Computed values

r2SCAN meta-GGA run on Fe4Pd4Pt [I4/mmm] finished: ħω_p (intraband, unscreened) = 5.69 eV, −ε1/ε2 at 633 nm = 0.20, solar absorptance of an opaque sample = 34 %, T_vis of a 10 nm film = 17 %, width of the hyperbolic frequency range = 0.00 eV, average interband contribution to Im(ε) in the 800–2500 nm range = 35
r2SCAN meta-GGA run on CaZrNi2As2 [P63/mmc, No. 194] finished: ħω_p (intraband, unscreened) = 3.38 eV, smallest principal Drude plasma energy ħω_p = 2.03 eV, energy of the lowest plasmon mode = 16.55 eV, solar absorptance of an opaque sample = 54 %, T_vis of a 10 nm film = 36 %, width of the hyperbolic frequency range = 0.00 eV
r2SCAN meta-GGA run on ScCuAuIn [F-43m, No. 216] finished: ħω_p (intraband, unscreened) = 5.07 eV, energy of the lowest plasmon mode = 12.36 eV, −ε1/ε2 at 633 nm = 0.39, solar absorptance of an opaque sample = 43 %, T_vis of a 10 nm film = 30 %, average interband contribution to Im(ε) in the 800–2500 nm range = 23
r2SCAN meta-GGA run on MgZrAu2 [P4/mmm, No. 123] finished: ħω_p (intraband, unscreened) = 6.33 eV, smallest principal Drude plasma energy ħω_p = 5.42 eV, energy of the lowest plasmon mode = 11.26 eV, −ε1/ε2 at 633 nm = 0.40, solar absorptance of an opaque sample = 35 %, T_vis of a 10 nm film = 34 %
r2SCAN meta-GGA run on Sr2Rh2Sn [C2/c, No. 15] finished: ħω_p (intraband, unscreened) = 2.49 eV, smallest principal Drude plasma energy ħω_p = 1.71 eV, energy of the lowest plasmon mode = 11.25 eV, −ε1/ε2 at 633 nm = 0.14, solar absorptance of an opaque sample = 47 %, T_vis of a 10 nm film = 29 %
r2SCAN meta-GGA run on LaScGa2 [Fm-3m, No. 225] finished: ħω_p (intraband, unscreened) = 4.20 eV, energy of the lowest plasmon mode = 13.09 eV, −ε1/ε2 at 633 nm = 0.18, solar absorptance of an opaque sample = 39 %, T_vis of a 10 nm film = 20 %, average interband contribution to Im(ε) in the 800–2500 nm range = 32
r2SCAN meta-GGA run on CaCuF6 [R-3m, No. 166] finished: ħω_p (intraband, unscreened) = 2.00 eV, smallest principal Drude plasma energy ħω_p = 1.69 eV, energy of the lowest plasmon mode = 1.20 eV, width of the transparent window on the high-energy side of the plasmon = 0.14 eV, solar absorptance of an opaque sample = 75 %, T_vis of a 10 nm film = 66 %
r2SCAN meta-GGA run on TaRh6Sn [P4/mmm, No. 123] finished: ħω_p (intraband, unscreened) = 4.64 eV, smallest principal Drude plasma energy ħω_p = 4.03 eV, energy of the lowest plasmon mode = 23.75 eV, solar absorptance of an opaque sample = 36 %, T_vis of a 10 nm film = 11 %, width of the hyperbolic frequency range = 0.00 eV
r2SCAN meta-GGA run on ScTi4Co5 [P4/mmm, No. 123] finished: ħω_p (intraband, unscreened) = 3.93 eV, smallest principal Drude plasma energy ħω_p = 3.61 eV, energy of the lowest plasmon mode = 15.45 eV, solar absorptance of an opaque sample = 49 %, T_vis of a 10 nm film = 20 %, width of the hyperbolic frequency range = 0.00 eV
r2SCAN meta-GGA run on TaAu3 [Pmmn, No. 59] finished: ħω_p (intraband, unscreened) = 3.29 eV, smallest principal Drude plasma energy ħω_p = 2.68 eV, energy of the lowest plasmon mode = 12.46 eV, solar absorptance of an opaque sample = 46 %, T_vis of a 10 nm film = 24 %, width of the hyperbolic frequency range = 0.00 eV
r2SCAN meta-GGA run on Ag7In2Sn2 [C2/m, No. 12] finished: ħω_p (intraband, unscreened) = 5.79 eV, smallest principal Drude plasma energy ħω_p = 5.37 eV, energy of the lowest plasmon mode = 10.09 eV, −ε1/ε2 at 633 nm = 0.95, solar absorptance of an opaque sample = 23 %, T_vis of a 10 nm film = 21 %
r2SCAN meta-GGA run on Ti4W2Ge5 [Ibam, No. 72] finished: ħω_p (intraband, unscreened) = 2.39 eV, smallest principal Drude plasma energy ħω_p = 1.84 eV, energy of the lowest plasmon mode = 19.84 eV, solar absorptance of an opaque sample = 45 %, T_vis of a 10 nm film = 24 %, width of the hyperbolic frequency range = 0.00 eV
r2SCAN meta-GGA run on HfNiSi2 [Immm] finished: ħω_p (intraband, unscreened) = 2.67 eV, smallest principal Drude plasma energy ħω_p = 2.47 eV, energy of the lowest plasmon mode = 19.73 eV, solar absorptance of an opaque sample = 46 %, T_vis of a 10 nm film = 22 %, width of the hyperbolic frequency range = 0.00 eV
r2SCAN meta-GGA run on Sr2CaAl2Ge2 [Immm] finished: ħω_p (intraband, unscreened) = 2.35 eV, smallest principal Drude plasma energy ħω_p = 0.77 eV, energy of the lowest plasmon mode = 12.20 eV, interband transition threshold = 0.50 eV, solar absorptance of an opaque sample = 58 %, T_vis of a 10 nm film = 26 %
r2SCAN meta-GGA run on YMgAg2 [Fm-3m, No. 225] finished: ħω_p (intraband, unscreened) = 5.40 eV, energy of the lowest plasmon mode = 11.61 eV, −ε1/ε2 at 633 nm = 1.5, solar absorptance of an opaque sample = 31 %, T_vis of a 10 nm film = 57 %, average interband contribution to Im(ε) in the 800–2500 nm range = 25
r2SCAN meta-GGA run on SrNiPdSn2 [I-4m2, No. 119] finished: ħω_p (intraband, unscreened) = 5.13 eV, smallest principal Drude plasma energy ħω_p = 5.03 eV, energy of the lowest plasmon mode = 12.19 eV, solar absorptance of an opaque sample = 43 %, T_vis of a 10 nm film = 36 %, width of the hyperbolic frequency range = 0.00 eV